Formula  Symmetry  Case  Functional  Remark  Result
CdAt2  P-3m1, no. 164  2D sheet, 2 ML  HSE06+D3  -  ionization energy 6.34 eV
CuAu-type NbIr(101) slab  -  film 9.1 angstroms in thickness  rVV10  doubtful: the cells may differ in a second way, such as a distortion that only some of them made, so their differences needn't come from the stated change  work function 4.84 eV
CoSb2O6  P-31m, no. 162  -  MACE-MPA-0 (machine-learned potential)  not the ground state  elastic constant C44 45.35 GPa; Poisson's ratio (Hill average) 0.297; longitudinal speed of sound in a polycrystal 5.749 km/s; transverse speed of sound in a polycrystal 3.091 km/s; elastic Debye temperature 446.6 K
Ga2BP3(11-20) slab  P3m1, no. 156  film 7.3 angstroms in thickness  PET-OMat-S (machine-learned potential)  -  surface energy 0.55 J/m2
MnHgSe2(11-20) slab  R-3m, no. 166  film 5.0 angstroms in thickness  PBEsol  -  net magnetic moment 0.42 μB/atom
Ti10CuSb5  C2  -  r2SCAN  -  density of states within about 0.4 eV of the Fermi level 0.844 states/eV per atom
NaBGeO4  I-4, no. 82  -  vdW-DF-cx  -  computed band gap 4.72 eV
ZrNb2N(100) slab  P4/nmm, no. 129  film 6.6 angstroms in thickness  HSE06  -  density of states within about 0.2 eV of the Fermi level 0.635 states/eV per atom
ScIn2AlN4  I-4  (100) surface, 7.2 Å film  MS0  -  work function 5.34 eV
La5PAs4(100) slab  Immm, no. 71  film 8.6 angstroms in thickness  HSE03+SOC  doubtful  computed band gap 0.28 eV
InGa3Se2S2  P-3m1, no. 164  Ge on the Ga site (next to 1 Ga and 3 Se), 1/18 substitution  r2SCAN+D3(BJ)  -  lattice constant a 3.736 Å; lattice constant c 32.11 Å; mean distance from the doped site to its 4 nearest neighbours 2.531 Å; change in volume per atom 0.413 %
Cd3Hg2Te5  Imm2, no. 44  -  PBEsol  -  lowest optical phonon at the zone centre (negative if imaginary) 21.02 cm⁻¹